First-principles data

## KNa2LaCl6 in R3, neutral La-on-Na antisite (site 1 of 2), 30-atom cell, from the pure elements
MACE-MPA-0 (machine-learned potential) results
formation energy: 0.8 eV

## Bi5Se8 in F-43m, (001) surface, 6.0 Å film
HISS results
remark: doubtful: it includes the strain energy of another functional's geometry
surface energy: 0.1 J/m²

## SrGaSi in P-6m2, (11-20) surface, 16.6 Å film
HSE12s results
calculated band gap: 0.0 eV

## Cu2Ni3Ge2 in R-3m, (0001) surface, 12.3 Å film
optPBE-vdW results
work function: 4.4 eV

## rock-salt indium monotelluride, arsenic substitutional on indium (As(In)), 1/27 substitution
DFT-PBEsol results
density of states within about 0.4 eV of the Fermi level: 0.473 states/eV per atom

## ThNI, Br substituting for I in a sheet, 12.5% Br
HISS+SOC results
ionization energy: 6.7 eV

## Hf5Rh4Cu in P4/mmm, neutral copper-on-rhodium antisite (Cu(Rh)) (next to 1 Cu, 8 Hf and 5 Rh), 40 atoms per supercell, pure elements as reference
DFT (r2SCAN) results
formation energy: 1.5 eV

## KAsF6 (potassium hexafluoroarsenate) in R-3m, (11-20) facet, 11.2 Å thick
hybrid DFT (HSE06) results
calculated smallest direct gap: 8.158 eV

## Ta3RuSe8 in Cm, Sb substituting for Se (site 3 of 4), 1 in 16
DFT (r2SCAN) results
remark: doubtful: it includes the strain energy of another functional's geometry
substitution energy: 2.3 eV

## RuPtNi2Al2 in P4mm
DFT-PBEsol results
volume: 13 Å³ per atom

## ordered Cs0.5Li0.5I in P4/nmm, (100) facet, 11.0 Å thick
MACE-MPA-0 (machine-learned potential) results
surface energy: 0.1 J/m²

## InSn2, (001) film, about 7 Å thick, with Sb for the outermost Sn
hybrid DFT (HSE06) results
calculated band gap: 0.0 eV

## MgTi2Rh3 in P4/mmm
HSE12s results
density of states within about 0.4 eV of the Fermi level: 0.534 states/eV per atom

## Rh2Pd in I4/mmm
r²SCAN+rVV10 results
density of states within about 0.4 eV of the Fermi level: 1.554 states/eV per atom

## Zr5S2 in C2/c, (001) facet, 15.9 Å thick
BEEF-vdW results
work function: 3.7 eV

## MnRuIrGe in F-43m, (110) facet, 6.3 Å thick
DFT-PBEsol results
work function: 4.8 eV

## Ag5InSn in P4/mmm, germanium substitutional on tin (Ge(Sn)), 1/4 substitution
hybrid DFT (HSE06) results
remark: doubtful
density of states within about 0.4 eV of the Fermi level: 0.322 states/eV per atom

## Zr3Se4 in P-1
DFT (r2SCAN) results
lattice constant a: 3.692 Å
lattice constant b: 6.736 Å
lattice constant c: 7.450 Å
density: 6.125 g/cm³
mean distance to the nearest neighbour: 2.706 Å
mean distance from Zr to its 6 nearest neighbours: 2.756 Å

## Y3As2PO12 in C222
MACE-MPA-0 (machine-learned potential) results
volume: 23 Å³ per atom

## IrCu, (110) thin film, t_film ≈ 8 Å, surface ∥ parent {110}_tet, Ru replacing the outermost Cu
hybrid DFT (HSE06) results
density of states within about 0.2 eV of the Fermi level: 0.781 states/eV per atom

## BaIr2Ga9 in P6/mmm, neutral barium-on-iridium antisite (Ba(Ir)), calculated in a cell of 24 atoms
DFT (r2SCAN) results
density of states within about 0.4 eV of the Fermi level: 0.367 states/eV per atom

## tetragonal silver tantalate, (100) facet, 11.0 Å thick
mTASK results
ionization energy: 5.8 eV

## Y5S6 in C2/m, neutral Y vacancy (site 3 of 3), 33-atom cell, S-rich
DFT (r2SCAN) results
formation energy: -3.1 eV

## TaAu5 in P-62m, (10-10) surface, 12.8 Å film
DFT-PBEsol results
density of states within about 0.2 eV of the Fermi level: 0.587 states/eV per atom